First-principles data

We ran r2SCAN+D3(BJ) on SnSSe in P3m1 (P3m1 order with 40% unlike pairs) and found that its energy relative to the P3m1 order with 20% unlike pairs is 2.622 meV/atom.